{"compound": "orthorhombic Pb₄Zr₂HfTiO₁₂", "space_group": "No. 38", "method": "GGA-PBEsol", "mean separation ⟨d⟩ between hafnium and its 5 closest neighbors [angstrom]": 2.052}